First-principles data

According to PBEsol+DMFT, CaAgRhH6 (F-43m) (-1.5% uniaxial strain along [001]) has a largest screened d-shell local moment in the paramagnetic phase of 0.000 μB and a largest instantaneous d-electron local moment of 1.063 μB.

At the r²SCAN+D3(BJ) level, ScLuTe3 (Cmc21) (remark: without LO-TO splitting) shows a highest-frequency Γ mode without LO–TO splitting of 237 cm^-1.

According to DFT-r2SCAN, BaSrGeSe4 (Pm, No. 6) has a D_calc of 4.798 g/cm³, a mean distance to the closest neighbouring atom of 2.591 angstrom, an a of 7.115 angstrom, a lattice parameter b of 7.088 angstrom, a unit-cell parameter c of 8.866 angstrom and a lattice parameter β (conventional cell) of 108.2 °.

According to DFT-r2SCAN, stannite Cu2ZnGeS4 (ε_biax = -1.5% in the (001) plane) has an elastic strain energy of 2.716 meV/atom and a direction-averaged in-plane stress σip (positive for tension) of -1.595 GPa.

According to HSE06+BSE, LaInO3 (R-3c, No. 167) has a n(589 nm) with excitonic effects of 2.190.

At the DFT-PBEsol level, ordered AlAs0.25Sb0.75 (R3m, No. 160) (lattice fixed to that of Ga4AsSb3) shows a lowest ω_opt(Γ) (< 0 if imaginary) of 40.90 cm^-1.

At the DFT-PBEsol level, Rb2GaAlO4 (I-4, No. 82) shows a lowest ω_opt(Γ) (< 0 if imaginary) of 81.36 cm^-1, an ε∞ (isotropic average) of 3.054, a mean long-wavelength refractive index of 1.748 and a linear birefringence (e-ray index minus o-ray index) of -0.017.

At the HISS level, Gd2Co5IrPt4 (Immm, No. 71) (remark: doubtful: the cell isn't fully relaxed) shows a calculated Eg of 0.00 eV.

According to DFT-PBEsol, Ba2AgO2Cl (R-3m, No. 166) has a calculated lowest direct bandgap of 2.713 eV.

According to SevenNet-0 (machine-learned potential), Ga5PAsSb3 (R3m, No. 160) has a C44 of 15.26 GPa, a polycrystalline Poisson's ratio ν (Hill average) of 0.327, a hardness (Vickers, empirical estimate) of 2.528 GPa, a longitudinal sound velocity vl (polycrystalline) of 3.575 km/s, a speed of sound (shear waves, polycrystal) of 1.813 km/s and an elastic Debye temperature θD of 202.3 K.

According to MS2, Sc2AlTl (Fm-3m, No. 225) has a density of states within about 0.2 eV of the Fermi energy of 0.616 states/eV per atom and an average electron speed at the Fermi level of 3.153 10⁵ m/s.

According to Stillinger-Weber (force field), ordered HgS0.5Te0.5 (P-4m2, No. 115) (ε_biax = +2% in the (001) plane) has a mean atomic volume of 29.5 Å³/atom.